crystal & method & d$_{min}$(C–Cu), adsorbate C to surface Cu [Å] & d$_{min}$(O–Cu), adsorbate O to surface Cu [Å] & C–H bond distance in the adsorbate [Å] & C–O bond distance in the adsorbate [Å] \\
\hline
HCO on Cu(111) & rev-vdW-DF2 & 1.93 & 2.13 & 1.12 & 1.24 \\